Calculated properties

At the rev-vdW-DF2//r2SCAN+rVV10 level, the reaction HfCl4 → HfCl3* + Cl* at a full inhibitor layer of phenylphosphonic acid (bound by PhPO3H2 → PC6H6O3* + ½ H2; 4.7 per nm²), less one molecule per cell, on clean (111) facet of Cu (1.48 nm² surface unit cell) (remark: not checked against measurements; the inhibitors move aside, over an unknown barrier) shows a reaction energy to the adsorbed products, relative to the separated reactants of -1.63 eV.

At the transition-state theory on rev-vdW-DF2//r2SCAN+rVV10 level, the reaction HfCl4 → HfCl3* + Cl* at a full inhibitor layer of isopropanol (bound by iPrOH → C3H7O* + ½ H2; 3.8 per nm²) on clean (0001) facet of Ru (at a gas pressure of 10 Pa, in a 1.57 nm² simulation cell) (remark: not checked against measurements; from a constrained structure, not a true saddle; the inhibitors move aside, over an unknown barrier; the top may be a constrained point on the way into the layer; with estimated vibrations) shows a log10(net TOF / s⁻¹) at 250 °C, without competing reactions of -1.6.

At the rev-vdW-DF2//r2SCAN+rVV10 level, the reaction O-[C3H9Si]* + TiBr4 → O-TiBr3* + [C3H9Si]Br at a full inhibitor layer of (dimethylamino)trimethylsilane (bound by SiMe3(NMe2) + H* → SiC3H9* + C2H7N; 2.8 per nm²), less one molecule per cell, on amorphous SiO2 with 4.1 OH per 100 Å² of surface (1.45 nm² surface unit cell) (remark: not checked against measurements; one patch of a glass that a learned potential made; the slab has a lower form) shows a transition-state level, with the zero of energy at the separated reactants of 1.69 eV, an activation barrier from the adsorbed state of 2.13 eV, a reaction energy to the adsorbed products, relative to the separated reactants of 0.35 eV and an overall reaction energy, separated reactants to separated products of 0.25 eV.

At the HSE06-D3(BJ)//r2SCAN+rVV10 level, the reaction Ge-H* + Si2H6 → Ge-SiH2(SiH3)* + H2 on H-passivated Ge(100)-2×1 with each dimer atom bonded to one H (1.28 nm² surface unit cell) (remark: not checked against measurements; other bonds change too) shows a reaction energy to the adsorbed products, relative to the separated reactants of -0.65 eV, an overall reaction energy, separated reactants to separated products of -0.59 eV and a desorption energy of the gaseous by-product of 0.07 eV.

At the r2SCAN+rVV10 level, the reaction Mo(NMe2)2(NMe2·H)* + H2 → MoH(NMe2)(NMe2·H)* + HNMe2 on amorphous Ta2O5 with 4.7 OH per nm², carrying the product of O-H* + Mo(NMe2)4 → O-Mo(NMe2)3* + HNMe2 (with further changes of bonds) (1.27 nm² surface unit cell) (remark: not checked against measurements; one patch of a glass that a learned potential made; the precursor's own reaction is doubtful; the slab has a lower form) shows an activation barrier from the adsorbed state of 1.01 eV, a transition-state level, with the zero of energy at the separated reactants of 0.87 eV, a reaction energy to the adsorbed products, relative to the separated reactants of -0.05 eV, an overall reaction energy, separated reactants to separated products of 0.74 eV and a desorption energy of the gaseous by-product of 0.79 eV.

At the r2SCAN+rVV10 level, MoO2Cl2 adsorbed on a full inhibitor layer of acetic acid (bound by AcOH → C2H3O2* + ½ H2; 5.6 per nm²), less one molecule per cell, on pristine TiN(100) (1.78 nm² surface unit cell) shows a minimum interatomic distance between O of the adsorbed molecule and Ti of the substrate surface of 2.00 Å, a vertical distance of the precursor's Mo above the undisturbed layer's highest heavy atom of -1.1 Å and an adsorbate net charge from Bader analysis of -0.98 e.

At the transition-state theory on ωB97M-V//r2SCAN+rVV10 level, SiCl4 adsorbed on Si0.5Ge0.5(100)-(2×1):Cl (1 Cl per dimer atom) (at a gas pressure of 10 Pa, in a 1.22 nm² simulation cell) (remark: not checked against measurements; one random arrangement of the alloy) shows a log10(θ) at adsorption-desorption equilibrium for the intact molecule, 250 °C, reactions ignored of -9.3.

According to transition-state theory on r2SCAN+rVV10, the reaction MoH2(C5H5)* + H2 → MoH3* + CpH on Si(100)-(2×1), with one H on each dimer atom, carrying the product of Si-H* + MoCp2H2 → Si-MoH2(C5H5)* + CpH (at a gas pressure of 10 Pa, in a 1.18 nm² simulation cell) (remark: not checked against measurements; a barrierless path may exist; a higher saddle may lie on the way; the precursor's own reaction is doubtful; the product can fall back, so it assumes a further step that takes 1 s; the saddle covers only part of the step) has a log10(net TOF / s⁻¹) at 150 °C, without competing reactions of -15.3, a log10(net TOF / s⁻¹) at 250 °C, without competing reactions of -14.0, a log10(net TOF / s⁻¹) at 350 °C, without competing reactions of -13.5 and a log10(net TOF / s⁻¹) at 450 °C, without competing reactions of -13.1.

According to optB88-vdW//r2SCAN+rVV10, the reaction O-H* + Hf(NMe2)4 → O-Hf(NMe2)3* + HNMe2 (Hf(NMe2)4 = tetrakis(dimethylamido)hafnium) at a full inhibitor layer of butanoic acid (bound by nPrCOOH + OH* → C4H7O2* + H2O; 5.0 per nm²), less one molecule per cell, on amorphous HfO2 with 6.7 OH per 100 Å² of surface (1.19 nm² surface unit cell) (remark: not checked against measurements; a surface atom is drawn up, over an unknown barrier; an unconfirmed saddle; one patch of a glass that a learned potential made; the top may be a constrained point on the way into the layer) has a transition-state level, with the zero of energy at the separated reactants of 0.15 eV, an activation barrier from the adsorbed state of 1.29 eV and a transition-state destabilization by the inhibitor (positive if raised), inhibited minus uninhibited surface at their respective best sites of 2.17 eV.

At the optB88-vdW//r2SCAN+rVV10 level, the reaction HfCp2Me2 → Hf(C5H5)2Me* + Me* (HfCp2Me2 = bis(cyclopentadienyl)dimethylhafnium) at a full inhibitor layer of aniline (bound by aniline → C6H6N* + ½ H2; 2.7 per nm²), less one molecule per cell, on clean (110) facet of W (1.48 nm² surface unit cell) (remark: not checked against measurements) shows a reaction energy to the adsorbed products, relative to the separated reactants of -0.79 eV.

At the transition-state theory on rev-vdW-DF2//r2SCAN+rVV10 level, the reaction Ru(tmm)(CO)3 → C7H5O3Ru* + H* (by C-H scission; Ru(tmm)(CO)3 = tricarbonyl(trimethylenemethane)ruthenium) on bare NiAl(110) (0.92 nm² cell, gas at 10 Pa) (remark: this method missed its lab check on sticking probabilities; a higher saddle may lie on the way; with estimated vibrations) shows a log10 k_r (reverse reaction, k_r in s⁻¹) at 250 °C of 7.4 and a log10 of the fraction of impinging molecules that react at 250 °C of -1.1.

According to r2SCAN+rVV10, the reaction [C6H6N]* + HfCl4 → Cl* + [C6H6N]HfCl3* at a full inhibitor layer of aniline (bound by aniline → C6H6N* + ½ H2; 3.9 per nm²), less one molecule per cell, on Mo(110), with half a layer of O in threefold hollows (2×1) (1.82 nm² cell) (remark: not checked against measurements) has a reaction energy to the adsorbed products, relative to the separated reactants of -0.70 eV and an overall reaction energy, separated reactants to separated products of 1.77 eV.

At the transition-state theory on HSE06-D3(BJ)//r2SCAN+rVV10 level, MoCl5 adsorbed on a full inhibitor layer of acetic acid (bound by AcOH + OH* → C2H3O2* + H2O; 3.4 per nm²), less one molecule per cell, on amorphous WO3 with 4.1 OH per nm² (a model of tungsten's native oxide) (1.46 nm² cell) (remark: not checked against measurements; one patch of a glass that a learned potential made; with estimated vibrations) shows an activation energy of non-dissociative desorption at 400 °C (Arrhenius) of 1.15 eV, a decadic logarithm of the molecular desorption rate constant in s⁻¹ at 250 °C of 6.4, a decadic logarithm of the molecular desorption rate constant in s⁻¹ at 400 °C of 8.9 and a decadic logarithm of the molecular desorption rate constant in s⁻¹ at 550 °C of 10.5.

At the transition-state theory on r2SCAN+rVV10 level, the reaction Ru(dmbd)(CO)2* + H2 → Ru(dmbd)(CO)(H2)* + CO on wurtzite CoO(0001) with 5.7 bridging OH per nm² (a model of cobalt's native oxide), carrying the product of Ru(dmbd)(CO)3 → Ru(dmbd)(CO)2* + CO (at a gas pressure of 10 Pa, in a 1.40 nm² simulation cell) (remark: not checked against measurements; a higher saddle may lie on the way; a lower path may exist; other bonds change too; the ligand could probably leave far faster unaided; with estimated vibrations) shows a log10(net TOF / s⁻¹) at 150 °C, without competing reactions of -11.6, a log10(net TOF / s⁻¹) at 250 °C, without competing reactions of -8.4, a log10(net TOF / s⁻¹) at 350 °C, without competing reactions of -6.3 and a log10(net TOF / s⁻¹) at 450 °C, without competing reactions of -4.7.

According to r2SCAN+rVV10, H2O adsorbed on a full inhibitor layer of (dimethylamino)trimethylsilane (bound by SiMe3(NMe2) → SiC5H14N* + ½ H2; 2.0 per nm²) on clean (0001) facet of Co (1.47 nm² surface unit cell) has a minimum interatomic distance between H of the adsorbed molecule and Co of the substrate surface of 2.70 Å and an adsorbate net charge from Bader analysis of -0.08 e.

At the r2SCAN+rVV10 level, the reaction Ru(EtCp)(NC4H4) → C11H12NRu* + H* (by C-H scission; Ru(EtCp)(NC4H4) = (ethylcyclopentadienyl)(pyrrolyl)ruthenium) on clean (111) facet of Pt (1.07 nm² surface unit cell) (remark: its electronic state is in doubt) shows a Bader charge of the reacting C atom at the transition state of 0.22 e and a Bader charge of the reacting H atom at the transition state of 0.09 e.

According to rev-vdW-DF2//r2SCAN+rVV10, tricarbonyl(trimethylenemethane)ruthenium adsorbed on a full inhibitor layer of pyridine (bound by pyridine → C5H4N* + H*; 2.0 per nm²) on a-MoO3 with 4.1 OH/nm² (Mo native oxide model) (1.46 nm² surface unit cell) (remark: not checked against measurements; a structure isn't fully relaxed; one patch of a glass that a learned potential made) has a molecular adsorption energy (negative if bound) of -0.74 eV.

At the transition-state theory on r2SCAN+rVV10 level, the reaction O-H* + HfCl4 → O-HfCl3* + HCl on hydroxylated h-La2O3(0001) with 10.0 OH nm⁻² (at a gas pressure of 10 Pa, in a 1.20 nm² simulation cell) (remark: this method missed its lab check on sticking probabilities; a higher saddle may lie on the way; other bonds change too; the saddle may be that of another motion; the slab has a lower form; the surface has many forms, and lower ones may exist) shows a log10 k_r (reverse reaction, k_r in s⁻¹) at 250 °C of 10.8.

At the ωB97M-V//r2SCAN+rVV10 level, the reaction O-H* + GaCl3 → O-GaCl2* + HCl at a full inhibitor layer of aniline (bound by aniline + OH* → C6H6N* + H2O; 4.5 per nm²) on amorphous Al2O3 with 7.2 OH per 100 Å² of surface (1.11 nm² surface unit cell) (remark: not checked against measurements; one patch of a glass that a learned potential made; the slab has a lower form; the top may be a constrained point on the way into the layer) shows a transition-state level, with the zero of energy at the separated reactants of 0.63 eV and a transition-state destabilization by the inhibitor (positive if raised), inhibited minus uninhibited surface at their respective best sites of 1.54 eV.

According to ωB97M-V//r2SCAN+rVV10, bis(ethylcyclopentadienyl)ruthenium adsorbed on GaN(0001) with every outermost Ga atom capped, 75% by OH and 25% by H2O (1.05 nm² surface unit cell) (remark: not checked against measurements; the polar slab has an unscreened field; the slab has a lower form) has a molecular adsorption energy (negative if bound) of -0.88 eV.

According to HSE06-D3(BJ)//r2SCAN+rVV10, the reaction Mo(CO)2(NO)* + H2 → MoH(CO)2(NO)* + H* (with that H on an atom that held the fragment) on hydroxylated monoclinic ZrO2(-111), with 4.5 bridging OH per nm², carrying the product of O-H* + Mo(MeCp)(CO)2(NO) → O-Mo(CO)2(NO)* + MeCpH (1.33 nm² surface unit cell) (remark: not checked against measurements; the reference surface relaxed to a lower form) has an activation barrier from the adsorbed state of 0.42 eV, a transition-state level, with the zero of energy at the separated reactants of 0.32 eV and a reaction energy to the adsorbed products, relative to the separated reactants of -1.13 eV.

According to r2SCAN+rVV10, H2 adsorbed on Cu2O(100) with 5.6 bridging OH per nm² (a model of copper's native oxide), carrying the product of O-H* + Ru(EtCp)(dmpd) → O-Ru(EtCp)* + Hdmpd (1.43 nm² cell) (remark: the precursor's own reaction is doubtful) has an adsorption-induced change in cell dipole moment, positive with the positive end outward of 0.00 e Å, a zero-point energy (ZPE) contribution to the adsorption energy of 0.06 eV and an adsorption entropy from harmonic vibrational frequencies at 250 °C and 1 bar of -77 J/(mol K).

At the r2SCAN+rVV10 level, the reaction O-H* + Mo(NMe2)4 → O-Mo(NMe2)3* + HNMe2 (Mo(NMe2)4 = tetrakis(dimethylamido)molybdenum) on disordered RuO2 layer on Ru(0001), with 3.8 OH per nm² (a model of ruthenium's native oxide) (1.57 nm² cell) (remark: one patch of a glass that a learned potential made) shows a H–N separation at the saddle point for the bond that forms of 1.40 Å, a Mo–O separation at the saddle point for the bond that forms of 1.96 Å, a d_TS(O–H) of the bond cleaved in the reaction of 1.10 Å, a d_TS(Mo–N) of the bond cleaved in the reaction of 2.18 Å, a lower bound for the imaginary normal-mode frequency of the first-order saddle point of 376 cm^-1 and a ZPE(TS) − ZPE(separated reactants) of 0.06 eV.